First-principles data

| Formula | System | Method | Remark | Ir 4f7/2 core-level binding energy relative to EF (calibrated against one experimental peak) [eV] | Ir 4f7/2 BE shift from the substrate signal [eV] | Ir 4f7/2 initial-state shift vs. the substrate line [eV] | Final-state relaxation term in BE(Ir 4f7/2) − BE(substrate Ir 4f7/2) [eV] |
|---|---|---|---|---|---|---|---|
| pristine iridium (111) substrate | surface Ir atom (bonded to 9 Ir, and to C of the adsorbate; 0.2 Å above the adsorbate-free surface's top heavy atom) beside the adsorbed product of the step Ni(CO)4 → Ni(CO)3* + CO*, surface coverage 0.98 nm⁻² | r2SCAN ΔSCF on r2SCAN+rVV10 geometries | its lab check passed, but had no case like this; the product may have lower forms | 61.03 | 0.22 | -0.11 | 0.33 |